Zr2VNi9 [P4/mmm] by r2SCAN => absorption of a small sphere in water (400 to 700 nm) 7.8 μm²/μm³, absorption of a small sphere in water (700 to 1350 nm) 2.0 μm²/μm³
monoclinic Ag6Te2Se [C2/m] by r2SCAN => absorption of a small sphere in water (400 to 700 nm) 11 μm²/μm³, absorption of a small sphere in water (700 to 1350 nm) 3.9 μm²/μm³
tetragonal Mg9ZnGa2 [P4/mmm] by r2SCAN => absorption of a small sphere in water (400 to 700 nm) 7.6 μm²/μm³, absorption of a small sphere in water (700 to 1350 nm) 1.7 μm²/μm³
Mg4Au2Ga [R-3m] by r2SCAN => absorption of a small sphere in water (400 to 700 nm) 10 μm²/μm³, absorption of a small sphere in water (700 to 1350 nm) 2.8 μm²/μm³
rhombohedral Sn3Bi2Sb6 [R-3m] by r2SCAN+rVV10 => absorption of a small sphere in water (400 to 700 nm) 6.1 μm²/μm³, absorption of a small sphere in water (700 to 1350 nm) 1.5 μm²/μm³
tetragonal Ca2Rh5GaP2 [P4/mbm] by r2SCAN => absorption of a small sphere in water (400 to 700 nm) 18 μm²/μm³, absorption of a small sphere in water (700 to 1350 nm) 5.3 μm²/μm³
tetragonal Mn2RhSi [I-4m2] by r2SCAN => absorption of a small sphere in water (400 to 700 nm) 11 μm²/μm³, absorption of a small sphere in water (700 to 1350 nm) 3.7 μm²/μm³
orthorhombic Ni3Ge2 [Pmma] by r2SCAN => absorption of a small sphere in water (400 to 700 nm) 21 μm²/μm³, absorption of a small sphere in water (700 to 1350 nm) 4.4 μm²/μm³